r2SCAN+rVV10 gives polar orthorhombic (Pca21) Hf0.5Zr0.5O2 with Sc on 6.25% of the cation sites and compensating vacancies on 1.56% of the O sites ((001) film at +3% biaxial strain, one quasi-random Hf15Zr15Sc2O63 cell) a Sc effective coordination number of 5.8, an average length of bonds to Sc of 2.145 angstrom, a Hf effective coordination number of 6.5, an average length of bonds to Hf of 2.143 angstrom, a Zr effective coordination number of 6.4 and an average length of bonds to Zr of 2.153 angstrom.